First-principles data

MS2 gives VAu (P21/m) (remark: doubtful: it includes the strain energy of another functional's geometry) an E_f of -0.04 eV atom⁻¹.

vdW-DF-cx gives Ni8N (Fm-3m) (spins ferromagnetic) a net magnetic moment μ of 0.26 Bohr magnetons per atom.